Computed values

HSE06 gives Co$_{7}$Ir (space group P4/mmm) (remark: doubtful: the cell isn't fully relaxed) a magnetic moment per atom of 1.96 Bohr magnetons per atom.